Calculated properties

Crystal & Functional & Ru-C distance in the transition state (breaking bond) [Å] & Magnitude of the transition state's imaginary frequency (rigid slab) [cm-1] & Net Bader charge on the adsorbate in the transition state [e] & Zero-point correction to the forward barrier [eV] \\
\hline
splitting of chemisorbed Ru(CH$_{2}$CHCHCH$_{2}$) into a ruthenium adatom and adsorbed CH$_{2}$CHCHCH$_{2}$ on Ru(10$\bar{1}$1) & rev-vdW-DF2 & 2.24 & 192 & -0.40 & -0.06 \\